| Crystal | Space group | Theory | Remark | Energy relative to the ordered P63/mmc structure [meV/atom] |
|---|---|---|---|---|
| lithium niobite (LiNbO$_2$) | P-6m2 | r2SCAN | doubtful: it includes the strain energy of another functional's geometry | 602.3 |
| Mo1 N2 Ti1 | P-3m1 | r2SCAN | doubtful: it includes the strain energy of another functional's geometry | -8.011 |